DFT results

The reaction Si3H8(g) + H* → Si2H5* + SiH4(g) (exchange with a surface group; the molecule's Si atom gives one of its own H atoms to the leaving group, and takes the surface's) at a surface Si atom on H-passivated Si(110) (periodic surface cell, 1.25 nm²) was studied in transition-state theory on ωB97M-V//r2SCAN+rVV10 with a CCSD(T) cluster correction (remark: not checked against measurements), where its log10 of the reaction rate per free site in s⁻¹ from the gas at 1 Torr and 400 °C equals -9.8, its log10 of the reaction rate per free site in s⁻¹ from the gas at 1 Torr and 600 °C equals -7.2, its log10 of the reaction rate per free site in s⁻¹ from the gas at 1 Torr and 800 °C equals -5.5, its log10 of the reaction rate per free site in s⁻¹ from the gas at 1 Torr and 1000 °C equals -4.3, its log10 k (s⁻¹) for barrier crossing from the adsorbed state, 400 °C equals -1.2 and its log10 k (s⁻¹) for barrier crossing from the adsorbed state, 600 °C equals 1.9.
The etch step (*O)3SiF + SF4(g) → (*O)2SiF2 + *OSF3 (SF4 breaking the Si-O back bond) on α-cristobalite SiO2(101) with 4.9 single silanols per nm² (1.63 nm² cell) was studied in transition-state theory on RPBE//r2SCAN+rVV10 (remark: r2SCAN+rVV10 missed its lab check on barriers), where its log10 of the reaction rate per free site in s⁻¹ from the gas phase at 1 Torr and 25 °C equals -30.6, its log10 of the reaction rate per free site in s⁻¹ from the gas phase at 1 Torr and 250 °C equals -17.2 and its log10 of the reaction rate per free site in s⁻¹ from the gas phase at 1 Torr and 600 °C equals -9.9.